DFT results

With r²SCAN, we obtain for CuGeSe₂ (R3̄m, rhombohedral) (with the lattice vectors of SnGeSe₂) an average DOS within approximately ±0.2 eV of the Fermi level of 0.231 states/eV per atom. With PET-OMat-S (machine-learned potential), we obtain for MoHf₂Si₂ (C2/m, monoclinic) a B_0 of 162 GPa. Calculations on TiPb₂O₄ (I4/mmm, tetragonal) (with the lattice vectors of Ca₂TiO₄) with TASK (remark: doubtful) yield an average electron effective mass of 0.70 mₑ. With r²SCAN, we obtain for RhLi7 (Fm-3m) (+3.38% shear strain between [001] and [110]) an average nearest-neighbour interatomic distance of 2.769 Å, a smallest first-neighbour distance of lithium of 2.769 Å and a distance from lithium to the furthest atom in its first coordination sphere of 2.836 Å. With GGA-PBEsol, we obtain for UPt4B (P6/mmm) (+1.5% biaxial strain in the (11-20) plane, other dimensions held) a magnetization M of 0.36 μB per atom. With PET-OMat-S (machine-learned potential), we obtain for Y₆P₂SbAs₃ (Cm, monoclinic) a formation energy of -1.51 eV per atom. Calculations on Ti₂SiMoC₄ (C2/m, monoclinic) with r²SCAN yield an average DOS within approximately ±0.2 eV of the Fermi level of 0.293 states/eV per atom, an isotropic shear modulus μ (Hill approximation) of 189.0 GPa, a modulus of elasticity (Hill average) of 461.8 GPa, a Poisson's ratio ν_H in the Hill approximation of 0.222, an isotropic aggregate V_P of 9.633 km s⁻¹ and an isotropic aggregate V_S of 5.760 km s⁻¹. With r²SCAN, we obtain for MoY₂Sr₃O₉ (P3̄m1, trigonal) (with the lattice vectors of Ba₃Y₂MoO₉) an average electron effective mass of 0.93 mₑ. Calculations on RhIrCr₂Nb₄ (P4/mmm, tetragonal) with SevenNet-l3i5 (machine-learned potential) yield a V/N of 15.8 Å^3/atom. With HSE, we obtain for Mg5NiIn (P4/mmm) an average DOS within approximately ±0.2 eV of the Fermi level of 0.304 states/eV per atom. With rev-vdW-DF2, we obtain for NiSb4Te7 (P-3m1) a V/N of 29.7 Å^3/atom. Calculations on Ni₄ScAs₂ (P4₂/mnm, tetragonal) with HSE (remark: doubtful: it includes the strain energy of another functional's geometry) yield a formation energy of -0.66 eV per atom. Calculations on Zn₄BeS₃Se₂ (R3m, rhombohedral) with MACE-MPA-0 (machine-learned potential) yield a V/N of 20.4 Å^3/atom. Calculations on PdBa₂Se (R3̄m, rhombohedral) with rMS-RPBEl yield a calculated minimum vertical band gap of 1.108 eV. With PET-OMat-S (machine-learned potential), we obtain for TaLi₃O₄ (Pmma, orthorhombic) an energy relative to the ordered Pmn21 structure of 148.1 meV atom⁻¹. Calculations on Co₆PtIrSi₄ (Pm, monoclinic) (+0.5% biaxial strain parallel to (001)) with GGA-PBEsol yield a lattice parameter a of 5.155 Å, a length of lattice vector b of 3.750 Å, a unit-cell edge length c of 7.036 Å, a density of 10.42 g/cm3, an average nearest-neighbour interatomic distance of 2.293 Å and a smallest first-neighbour distance of iridium of 2.399 Å. With LDA+U, we obtain for VTa₂O₆ (P4₂/mnm, tetragonal) (+2% biaxial strain parallel to (100)) (remark: not the ground state) a maximum spin magnetic moment on a single atom of 2.545 μB. With GGA-PBEsol, we obtain for PdCa₄S₆ (R3̄c, rhombohedral) a formation energy of -1.58 eV per atom. Calculations on TaTiGe (P4/nmm, tetragonal) with rSCAN yield an average DOS within approximately ±0.2 eV of the Fermi level of 0.555 states/eV per atom. With GGA-PBEsol, we obtain for HfNa₂F₆ (Immm, orthorhombic) an elastic-constant Debye temperature T_D of 342.2 K. With GGA-PBEsol, we obtain for Ga6Al2P5Sb3 (R3m) (+1.6% biaxial strain in the (11-20) plane) a V/N of 23.8 Å^3/atom. With GGA-PBEsol, we obtain for Hf₃Si₃N₈ (C2, monoclinic) (remark: doubtful) a hole effective mass m_h* harmonically averaged over directions of 1.330 mₑ. Calculations on Sn₃TiS₆Te₂ (P3m1, trigonal) with rev-vdW-DF2 yield a V/N of 24.1 Å^3/atom. Calculations on AlRh₂Nb₂Sb (I4̄2d, tetragonal) with r²SCAN yield a hole effective mass m_h* harmonically averaged over directions of 0.361 mₑ, an isotropic shear modulus μ (Hill approximation) of 74.30 GPa, a modulus of elasticity (Hill average) of 194.8 GPa, an elastic stiffness constant C11 of 260.2 GPa and an elastic stiffness constant C12 of 129.0 GPa.